DFT results

Compound	Symmetry	Method	Result
LaP₂Pd₂Sr	#194	r2SCAN	mean Bader charge on strontium atoms 1.44 e; mean Bader charge on lanthanum atoms 1.69 e; mean Bader charge on palladium atoms -0.58 e; mean Bader charge on phosphorus atoms -0.99 e
Cu₃Sb₄Sc₃	#220	r2SCAN	mean Bader charge on scandium atoms 1.59 e; mean Bader charge on copper atoms -0.57 e; mean Bader charge on antimony atoms -0.77 e
CdO₆PbSe₂	#148	r2SCAN	mean Bader charge on lead atoms 1.55 e; mean Bader charge on cadmium atoms 1.36 e; mean Bader charge on selenium atoms 1.98 e; mean Bader charge on oxygen atoms -1.15 e
Ni₂S₃V	#11	r²SCAN+rVV10	mean Bader charge on nickel atoms 0.36 e; mean Bader charge on vanadium atoms 1.44 e; mean Bader charge on sulfur atoms -0.72 e